Task: estimate the MGGAC result for Cd3 Se2 Te1 [P3m1, trigonal].
Answer: calculated band gap Eg 1.32 eV

Q: What does PET-OMat-S (machine-learned potential) give for Ga3AlP2Sb2 [P3m1] (+1% uniaxial strain along [11-20])?
A: The mean atomic volume is 25.5 Å3/atom.

Task: estimate the HSE06 result for tin silicide (SnSi3) [P-3m1, trigonal].
Answer: min. optical phonon freq. at Γ (imag. as negative) 51.92 cm-1

Task: estimate the WC result for Li2 Rb2 Se1 Te1 [Imma, orthorhombic].
Answer: conduction-band effective mass 0.24 m_e